Simulation summary

| crystal | symmetry | case | functional | remark | result |
|---|---|---|---|---|---|
| KBaSb | P31m, trigonal | neutral potassium vacancy defect (VK), cell size N_atoms = 27 | DD-r2SCANH | doubtful | net spin magnetic moment per cell 1 Bohr magnetons |
| beta-NaFeO2-type magnesium silicon nitride | - | platinum dopant on a silicon site (PtSi), 1-in-8 replacement | DFT (PBEsol) | - | net spin magnetic moment per cell 2 Bohr magnetons; maximum local spin moment 0.585 Bohr magnetons |
| scheelite-type hafnium germanate | - | zinc dopant on a germanium site (ZnGe), 1-in-4 replacement | LDA+U | - | net spin magnetic moment per cell 2 Bohr magnetons; maximum local spin moment 0.241 Bohr magnetons |
| Mg₂TeCl₂ | R-3m, rhombohedral | bismuth dopant on a tellurium site (BiTe), 1-in-7 replacement | DFT (LDA) | doubtful: the moment doesn't fit the electron count, so bands are partly filled on this k-mesh | net spin magnetic moment per cell 0.556 Bohr magnetons; maximum local spin moment 0.148 Bohr magnetons |
| Ba₂CaSnSe₄ | P2/m, monoclinic | arsenic dopant on a selenium site (AsSe) (next to 3 Ba, 1 Ca and 2 Sn), 1-in-16 replacement | DFT (PBEsol) | - | net spin magnetic moment per cell 1 Bohr magnetons; maximum local spin moment 0.171 Bohr magnetons |
| manganese(II) selenide (MnSe) | P4/nmm, tetragonal | chlorine dopant on a selenium site (ClSe), 1-in-16 replacement | r2SCAN+rVV10 | doubtful | net spin magnetic moment per cell 0.000 Bohr magnetons; maximum local spin moment 4.210 Bohr magnetons |
| scandium sesquisulfide (Sc₂S₃) | R-3, rhombohedral | zirconium dopant on a scandium site (ZrSc) (site 1 of 3), 1-in-12 replacement | DFT (PBEsol) | doubtful | net spin magnetic moment per cell 0.116 Bohr magnetons; maximum local spin moment 0.021 Bohr magnetons |
| ScAsS3 | Pnma | Sn substituting for As, 1 in 8 | r2SCAN+D3(BJ) | - | net spin magnetic moment per cell 1 Bohr magnetons; maximum local spin moment 0.195 Bohr magnetons |
| SnZnSe₂ | Pmmn, orthorhombic | neutral oxygen interstitial (Oᵢ), cell size N_atoms = 32 | DFT (PBEsol) | doubtful: the moment doesn't fit the electron count, so bands are partly filled on this k-mesh | net spin magnetic moment per cell 0.725 Bohr magnetons; maximum local spin moment 0.064 Bohr magnetons |
| CaGe2O5 | P-1 | H substituting for O (site 1 of 5), 1 in 20 | DFT (r2SCAN) | - | net spin magnetic moment per cell 1 Bohr magnetons; maximum local spin moment 0.154 Bohr magnetons |
| Ga₄TeS₃ | P3m1, trigonal | neutral gallium vacancy defect (VGa) (site 1 of 4), cell size N_atoms = 32 | DFT (LDA) | doubtful | net spin magnetic moment per cell 0.000 Bohr magnetons; maximum local spin moment 0.000 Bohr magnetons |
| Ba₃NF₃ | P2₁/m, monoclinic | selenium dopant on a nitrogen site (SeN), 1-in-4 replacement | MS1 | - | net spin magnetic moment per cell 0.997 Bohr magnetons; maximum local spin moment 0.027 Bohr magnetons |
| Cs₂NaAuF₆ | I4/mmm, tetragonal | sulfur dopant on a fluorine site (SF) (6-fold site), 1-in-18 replacement | DFT (r2SCAN) | - | net spin magnetic moment per cell 0.999 Bohr magnetons; maximum local spin moment 0.498 Bohr magnetons |
| copper bismuthate (Bi₂CuO₄) | P4/ncc, tetragonal | platinum dopant on a copper site (PtCu), 1-in-4 replacement | DFT (r2SCAN) | not the ground state | net spin magnetic moment per cell 3 Bohr magnetons; maximum local spin moment 0.653 Bohr magnetons |
| TeBr4 | P-1 | neutral Li interstitial, 30-atom cell | HLE17 | - | net spin magnetic moment per cell 1 Bohr magnetons; maximum local spin moment 0.426 Bohr magnetons |
| Cu₂CrGaO₄ | C2/m, monoclinic | lead dopant on a copper site (PbCu), 1-in-8 replacement | DFT (LDA) | doubtful | net spin magnetic moment per cell 0.003 Bohr magnetons; maximum local spin moment 2.890 Bohr magnetons |
| TiMnPtAl | F-43m | Sc substituting for Ti, 1 in 8 | DD-r2SCANH | doubtful | net spin magnetic moment per cell 0.250 Bohr magnetons; maximum local spin moment 0.089 Bohr magnetons |
| MgCdSSe | P3m1, trigonal | arsenic dopant on a sulfur site (AsS) (next to 3 Cd and 1 Mg), 1-in-8 replacement | hybrid DFT (HSE06) | doubtful | net spin magnetic moment per cell 1 Bohr magnetons |
| BaSr₂Mn₂Si₄O₁₄ | C2, monoclinic | neutral silicon vacancy defect (VSi) (site 1 of 2), cell size N_atoms = 46 | r2SCAN+rVV10 | doubtful | net spin magnetic moment per cell 12 Bohr magnetons; maximum local spin moment 3.086 Bohr magnetons |
| nickel pyrovanadate (Ni₂V₂O₇) | C2/m, monoclinic | chlorine dopant on an oxygen site (Cl_O) (2-fold site), 1-in-21 replacement | mBEEF | - | net spin magnetic moment per cell 13 Bohr magnetons; maximum local spin moment 1.674 Bohr magnetons |
| InGa₃Al₂N₆ | P2, monoclinic | neutral nitrogen vacancy defect (VN) (next to 1 Al, 2 Ga and 1 In), cell size N_atoms = 24 | DFT (r2SCAN) | doubtful: the moment doesn't fit the electron count, so bands are partly filled on this k-mesh | net spin magnetic moment per cell 0.851 Bohr magnetons; maximum local spin moment 0.133 Bohr magnetons |
| triclinic bismuth tantalate | - | palladium dopant on a tantalum site (PdTa) (site 1 of 2), 1-in-4 replacement | r2SCAN+D3(BJ)-ATM | - | net spin magnetic moment per cell 1 Bohr magnetons; maximum local spin moment 0.246 Bohr magnetons |
| MoI3 | Pmmn | neutral I vacancy (site 3 of 4), 32-atom cell | DFT (LDA) | - | net spin magnetic moment per cell 1 Bohr magnetons; maximum local spin moment 2.704 Bohr magnetons |
| HfVCo₄ | F-43m, cubic | neutral cobalt vacancy defect (Va_Co), cell size N_atoms = 24 | DFT (PBEsol) | doubtful | net spin magnetic moment per cell 0.001 Bohr magnetons; maximum local spin moment 0.000 Bohr magnetons; spin polarization around the Fermi energy -1.59 % |